{"formula": "Sn_In near the a-HfO₂/a-In₃GaZn₂O₈ interface", "case": "distance to interface 2 = 4.0 Å, in a-In₃GaZn₂O₈, O coordination number 5", "xc": "TASK", "remark": "one site in one model; shallow levels aren't counted", "most stable charge state over the full EF range of the a-In₃GaZn₂O₈ bandgap [e]": 1}